Calculated properties

GaEt3 adsorbed on Si(100)-(2×1), with one F on each dimer atom (molecular adsorption, coverage 0.85 nm⁻²) was studied in r2SCAN+rVV10 (remark: at best metastable, as a reacted form is lower in r2SCAN+rVV10), where its surface deformation energy equals 0.04 eV, its deformation energy of the adsorbate equals 0.08 eV, its adsorbate-surface interaction energy relative to the deformed fragments equals -0.74 eV and its nonlocal dispersion contribution to the adsorption energy equals -0.44 eV.
Al2Me6 adsorbed on α-cristobalite SiO2(101) with 4.9 single silanols per nm² (molecular adsorption, coverage 0.61 nm⁻²) was studied in r2SCAN+rVV10 (remark: partly dissociated, with a bond stretched by over 18%), where its surface deformation energy equals 0.57 eV, its deformation energy of the adsorbate equals 1.27 eV, its adsorbate-surface interaction energy relative to the deformed fragments equals -2.56 eV and its nonlocal dispersion contribution to the adsorption energy equals -0.39 eV.
Within r2SCAN+rVV10, ZrCl4 adsorbed on chlorinated monoclinic HfO2(-111), with 2.3 terminal Cl and 6.9 bridging Cl per nm² (coverage 0.76 per nm², intact) is found to have a surface deformation energy of 0.06 eV, a deformation energy of the adsorbate of 0.25 eV, an adsorbate-surface interaction energy relative to the deformed fragments of -0.88 eV, a nonlocal dispersion contribution to the adsorption energy of -0.35 eV, a change in zero-point vibrational energy on adsorption of 0.01 eV and a highest harmonic wavenumber of the adsorbate of 403 cm⁻¹.
Within r2SCAN+rVV10, acetic acid adsorbed on bare α-Al2O3(0001) (molecular adsorption, coverage 0.73 nm⁻²) (remark: at best metastable, as a reacted form is lower in r2SCAN+rVV10) is found to have a surface deformation energy of 0.41 eV, a deformation energy of the adsorbate of 0.12 eV, an adsorbate-surface interaction energy relative to the deformed fragments of -2.24 eV and a nonlocal dispersion contribution to the adsorption energy of -0.23 eV.